DFT results

Compound & Theory & Remark & Energy of S in the substitutional position above its ground-state configuration there [eV] & Energy of substitutional S paired with an Ag-site vacancy, relative to the lowest-energy S state there [eV] & Relative energy of the S interstitial or interstitialcy, referenced to the most stable S state there [eV] \\
\hline
sulfur diffusion along the Σ11 (113)[1$\bar{1}$0] symmetric tilt grain boundary in face-centered cubic silver & DFT (r2SCAN) & this method missed its lab check & 0.00 & 0.48 & 0.54 \\